Computed values

## freestanding (001)-oriented HfO2 thin film 6 cation layers thick, cut from the ferroelectric orthorhombic Pca2_1 phase, biaxially strained by -3%, bare surfaces, polar axis [001], surface polarity assigned as cut
r2SCAN on r2SCAN+rVV10 geometries results
remark: not checked against measurements; the film left that phase as it relaxed, and what it became depends on the search
surface excess energy per unit area, averaged over both sides and referenced to the equally strained crystal: 1.401 J/m^2

## freestanding (011)-oriented Hf0.5Zr0.5O2 thin film 8 cation layers thick, cut from the ferroelectric orthorhombic Pca2_1 phase, polar axis c, Hf and Zr in alternate planes, with 1 × (O added as a peroxide) on each face per 37 Å² cell, faces named by its polarization as cut
PBEsol on r2SCAN+rVV10 geometries results
remark: not checked against measurements; the film left that phase as it relaxed, and what it became depends on the search
surface excess energy per unit area relative to the parent crystal and gaseous O2 at 0 K, averaged over both sides: 1.272 J/m^2
energy measured from the monoclinic (P21/c) bulk and a reservoir of free O2 at 0 K: 427.3 meV per cation
ΔE_vac (P+ surface minus P− surface): 0.01 eV

## a free-standing (011) film of 8 cation layers cut from polar orthorhombic (Pca21) ZrO2, polar axis c, with 1 × (O replaced by NH) on each face per 38 Å² cell
r2SCAN on r2SCAN+rVV10 geometries results
remark: not checked against measurements; includes the effect of the field from its faces' net charge; it may have no barrier to the lower form; only metastable
surface excess energy per unit area, averaged over the top and bottom surfaces and referenced to the crystal and free NH3 and H2O at 0 K: 2.174 J/m^2
ΔE vs. bulk m-phase (P21/c) and free NH3 and H2O at 0 K: 691.8 meV per cation